monoclinic C4H8Cl2O (C2/c) by r²SCAN+rVV10 -> heat of formation -0.34 eV atom⁻¹
orthorhombic Tl2GaF5 (Cmcm) by r2SCAN -> electron mass parallel to the b-axis 0.58 m0, electron effective mass along [100] 0.82 m0, electron effective mass along c 1.2 m0
orthorhombic Sr2CdSbP (Cmc2_1) by r²SCAN+rVV10 -> electron mass parallel to the b-axis 0.18 m0, electron effective mass along c 0.19 m0, electron effective mass along [100] 0.22 m0
orthorhombic Y2Rh (Pnma) by r2SCAN -> interband ε_2 at 0.5 eV 53, interband ε_2 at 0.75 eV 39, interband ε_2 at 1 eV 25, interband ε_2 at 1.25 eV 22, interband ε_2 at 1.5 eV 20, interband ε_2 at 2 eV 14
orthorhombic La3SbS2 (Immm) by r²SCAN+rVV10 -> C44 21.8 GPa, C55 79.7 GPa, C66 24.1 GPa
rhombohedral KBiZn2Cl8 (R-3) by r²SCAN+rVV10 shifted to the HSE06 gap -> ordinary index n_o at 589 nm (E ⊥ c) 1.92, n_c(589 nm) 1.94
tetragonal Pt5Ag2ZnB2 (P4/mbm) by r2SCAN -> 5d-projected local density of states at the Fermi level per eV per platinum atom 0.24, 4d-projected local density of states at the Fermi level per eV per silver atom 0.059, 3d-projected local density of states at the Fermi level per eV per zinc atom 0.011, 2p-projected local density of states at the Fermi level per eV per boron atom 0.27
orthorhombic ordered Ta0.5Nb0.5Au2 (Cmmm) by r2SCAN -> C44 70.4 GPa, C55 49.3 GPa, C66 70.0 GPa
tetragonal Ho5Ni2Bi (I4/mcm) by r2SCAN -> average volume per atom 24.2 Å³ per atom
CoCl2·H2O (Pna21) by r²SCAN+U+rVV10 shifted to the HSE06 gap -> direct optical absorption onset E_onset at 1 μm⁻¹ 4.68 eV, calculated optical absorption onset relative to E_g 0.38 eV, direct optical absorption onset E_onset at 10 μm⁻¹ 5.53 eV, direct absorption coefficient at 589 nm 0.00 per μm, ideal solar cell efficiency for a 0.5 μm thick absorber with direct absorption only 0.0 %
trigonal Cr3TeI6Br (P3m1) by r²SCAN+U+rVV10 -> magnetic moment 0.82 μ_B/atom
La3RhPd2InSn2 (Amm2) by r2SCAN -> average volume per atom 23.8 Å³ per atom
tetragonal Li2Cu2O(SO4)2 (P4_2) by r2SCAN -> Pugh's ductility index (B/G) 1.58, longitudinal sound velocity v_L 4.76 km s⁻¹, S-wave velocity V_S 2.79 km s⁻¹, mean sound velocity v_m 3.09 km s⁻¹, Debye temperature T_D 406 K, κ_min 1.1 W/m·K
Ti2Ni2Ga (Immm) by r2SCAN -> spectral reflectance R(λ) at 450 nm 52 %, spectral reflectance R(λ) at 550 nm 52 %, spectral reflectance R(λ) at 633 nm 54 %, spectral reflectance R(λ) at 650 nm 55 %
hexagonal ScOsGe (P-62m) by r2SCAN -> free-carrier plasma frequency 2.62 eV, rms band velocity at the Fermi level 4.03 ×10⁵ m/s, bulk resistivity × electron mean free path 33.0 ×10⁻¹⁶ Ω m², ω_p,min 0.86 eV, plasma frequency along the direction where it is highest 4.37 eV, resistivity–mean free path product along the best axis 11.8 ×10⁻¹⁶ Ω m²
Ca2CrWO6 (P-1) by r²SCAN+U -> unsigned quadrupole coupling constant (QCC) of Cr 5.66 MHz, highest nuclear quadrupole resonance frequency of chromium 2.85 MHz, EFG V_zz (W) 12.2 ×10²¹ V/m², W quadrupolar asymmetry parameter η_Q 0.28
hexagonal Zr3NiIrPdAl3 (P-6) by r2SCAN -> L* (CIELAB colour) 80, CIE 1976 a* coordinate -5, b* 6, CIELAB chroma 7
CaPdGa2Al (Imm2) by r2SCAN -> ε′(633 nm) -10, ε_2 at 633 nm 21
triclinic PdGe12Si16P3 (P1) by r2SCAN -> saturation magnetisation μ_0M_s 0.014 T, spin polarisation P(E_F) -4 %
rhombohedral Pd12Cu6In (R-3) by r2SCAN -> 4d-projected local density of states at the Fermi level per eV per palladium atom 0.80, 3d-projected local density of states at the Fermi level per eV per copper atom 0.18, 5s-projected local density of states at the Fermi level per eV per indium atom 0.049, 5p-projected local density of states at the Fermi level per eV per indium atom 0.17
monoclinic La3O3(PO4) (C2/m) by r2SCAN -> electron effective mass m_n* (density of states) 0.97 m0, conduction-band effective DOS at 300 K 2.4e+19 cm⁻³, energy separation to the next conduction band 0.36 eV, hole effective mass 6.5 m0, hole DOS effective mass 7.4 m0, effective density of states at the valence band edge at 300 K 5.1e+20 cm⁻³
tetragonal La2Rh5Zn2In (P4/mbm) by r2SCAN -> La 5d electron count per atom (filled states) 2.3, occupied La 5d band centre relative to E_F -2.77 eV, La 4f electron count per atom (filled states) 0.3, occupied La 4f band centre relative to E_F -1.73 eV, Rh 4d electron count per atom (filled states) 8.5, occupied Rh 4d band centre relative to E_F -1.97 eV
monoclinic C6H18Cl2N6Pt (P2_1/c) by r²SCAN+rVV10 -> mean Pt Bader volume 20.8 Å3, mean C Bader volume 7.2 Å3, mean N Bader volume 13.8 Å3, mean H Bader volume 5.2 Å3, mean Cl Bader volume 29.9 Å3
trigonal RbNdCr2O8 (P-3m1) by r2SCAN -> valence-band hole effective mass within the ab plane 3.0 m0, c-axis hole effective mass 27 m0